Calculated properties

α-Al2O3 (0001) (hydroxylated, bridging OH: 15.3 nm⁻²), Cl atom (in HCl, which has no bond to the surface; bonded to H; accepting an H bond from O, donating an H bond to O) of reacted PCl3 (split into Cl2P (on O) and HCl (with H from the slab, with no bond to the surface)), coverage 0.73 per nm²; r2SCAN+rVV10 (remark: other products may be lower); bond length Cl-H 1.38 Å; hydrogen-bond length from H to its acceptor (accepted from O) 2.59 Å; hydrogen-bond length from H to its acceptor (donated to O) 1.50 Å; height above the adsorbate-free surface's top heavy atom 2.7 Å